CsAl$_3$P$_6$O$_{20}$ in Aea2; r2SCAN; electron effective mass m$_n$* (density of states): 0.52 m_0; effective density of states in the conduction band at 300 K: 9.5e+18 cm^-3; energy separation to the next conduction band: 0.97 eV; hole effective mass: 5.2 m_0; density of states effective mass of holes: 4.8 m_0; valence-band effective DOS at 300 K: 2.6e+20 cm^-3
Ba$_2$Ag$_2$CuZnF$_{14}$ in C2/c; r2SCAN; electron effective mass m$_n$* (density of states): 13 m_0; effective density of states in the conduction band at 300 K: 1.2e+21 cm^-3; energy distance to the next-lowest conduction band with the same spin orientation: 0.00 eV; hole effective mass: 41 m_0; density of states effective mass of holes: 9.9 m_0; valence-band effective DOS at 300 K: 7.8e+20 cm^-3
MnCr$_2$TiO$_6$ in R3; r2SCAN+U; electron effective mass m$_n$* (density of states): 12 m_0; effective density of states in the conduction band at 300 K: 1e+21 cm^-3; energy distance to the next-lowest conduction band with the same spin orientation: 0.00 eV; energy separation to the opposite-spin conduction band minimum: 0.02 eV; hole effective mass: 3.9 m_0; density of states effective mass of holes: 5.5 m_0
Mn$_2$SiO$_4$ olivine; r2SCAN+U; electron effective mass m$_n$* (density of states): 0.43 m_0; effective density of states in the conduction band at 300 K: 7.2e+18 cm^-3; energy distance to the next-lowest conduction band with the same spin orientation: 0.98 eV; hole effective mass: 3.5 m_0; density of states effective mass of holes: 4.4 m_0; valence-band effective DOS at 300 K: 2.4e+20 cm^-3
GdVO2(SeO3)2 in P21/m; r2SCAN; electron effective mass m$_n$* (density of states): 7.6 m_0; effective density of states in the conduction band at 300 K: 5.3e+20 cm^-3; energy distance to the next-lowest conduction band with the same spin orientation: 0.01 eV; energy separation to the opposite-spin conduction band minimum: 0.00 eV; hole effective mass: 1.1 m_0; density of states effective mass of holes: 1.5 m_0
LiLuF$_4$ in I4$_1$/a; r2SCAN; electron effective mass m$_n$* (density of states): 0.57 m_0; effective density of states in the conduction band at 300 K: 1.1e+19 cm^-3; energy separation to the next conduction band: 0.83 eV; ΔE(VB1–VB2): 0.00 eV
NaReF8 in P4/nmm; r2SCAN; electron effective mass m$_n$* (density of states): 16 m_0; effective density of states in the conduction band at 300 K: 1.7e+21 cm^-3; energy separation to the next conduction band: 0.00 eV; hole effective mass: 7.6 m_0; density of states effective mass of holes: 8.9 m_0; valence-band effective DOS at 300 K: 6.6e+20 cm^-3
ScPuO$_3$ in Pnma; r2SCAN; electron effective mass m$_n$* (density of states): 2.4 m_0; effective density of states in the conduction band at 300 K: 9.2e+19 cm^-3; energy distance to the next-lowest conduction band with the same spin orientation: 0.09 eV; energy separation to the opposite-spin conduction band minimum: 1.09 eV; hole effective mass: 19 m_0; density of states effective mass of holes: 13 m_0
Sr(NH$_2$)$_2$ in I4$_1$/amd; r2SCAN; electron effective mass m$_n$* (density of states): 0.48 m_0; effective density of states in the conduction band at 300 K: 8.2e+18 cm^-3; energy separation to the next conduction band: 2.35 eV; hole effective mass: 1.4 m_0; density of states effective mass of holes: 5.3 m_0; valence-band effective DOS at 300 K: 3e+20 cm^-3
Na3Fe2O6 in C2; r2SCAN+U; electron effective mass m$_n$* (density of states): 12 m_0; effective density of states in the conduction band at 300 K: 1e+21 cm^-3; energy distance to the next-lowest conduction band with the same spin orientation: 0.13 eV; hole effective mass: 8.4 m_0; density of states effective mass of holes: 11 m_0; valence-band effective DOS at 300 K: 8.9e+20 cm^-3
mawbyite (PbFe$_2$(AsO$_4$)$_2$(OH)$_2$); r2SCAN+U; electron effective mass m$_n$* (density of states): 13 m_0; effective density of states in the conduction band at 300 K: 1.1e+21 cm^-3; energy distance to the next-lowest conduction band with the same spin orientation: 0.00 eV; hole effective mass: 1.8 m_0; density of states effective mass of holes: 1.9 m_0; valence-band effective DOS at 300 K: 6.6e+19 cm^-3
Cs$_4$V$_2$O$_3$S$_4$ in Pnma; r2SCAN+rVV10; electron effective mass m$_n$* (density of states): 10 m_0; effective density of states in the conduction band at 300 K: 8e+20 cm^-3; energy separation to the next conduction band: 0.00 eV; hole effective mass: 2.1 m_0; density of states effective mass of holes: 2.4 m_0; valence-band effective DOS at 300 K: 9.1e+19 cm^-3
rhombohedral Na$_{4}$Te$_{8}$UY$_{3}$ in R-3m; r2SCAN+rVV10; electron effective mass m$_n$* (density of states): 1.0 m_0; effective density of states in the conduction band at 300 K: 2.7e+19 cm^-3; energy distance to the next-lowest conduction band with the same spin orientation: 0.00 eV; hole effective mass: 41 m_0; density of states effective mass of holes: 15 m_0; valence-band effective DOS at 300 K: 1.5e+21 cm^-3
Tl$_4$WO$_5$ in I4/m; r2SCAN; electron effective mass m$_n$* (density of states): 3.8 m_0; effective density of states in the conduction band at 300 K: 1.9e+20 cm^-3; energy separation to the next conduction band: 0.05 eV; hole effective mass: 0.75 m_0; density of states effective mass of holes: 1.2 m_0; valence-band effective DOS at 300 K: 3.4e+19 cm^-3
inverse spinel Mg$_2$SnO$_4$ in Imma; r2SCAN; electron effective mass m$_n$* (density of states): 0.33 m_0; effective density of states in the conduction band at 300 K: 4.8e+18 cm^-3; energy separation to the next conduction band: 2.38 eV; hole effective mass: 3.1 m_0; density of states effective mass of holes: 16 m_0; valence-band effective DOS at 300 K: 1.6e+21 cm^-3
C$_2$H$_2$O$_4$ in P2$_1$/c; r2SCAN+rVV10; electron effective mass m$_n$* (density of states): 5.9 m_0; effective density of states in the conduction band at 300 K: 3.6e+20 cm^-3; energy separation to the next conduction band: 0.00 eV; hole effective mass: 1.8 m_0; density of states effective mass of holes: 3.8 m_0; valence-band effective DOS at 300 K: 1.8e+20 cm^-3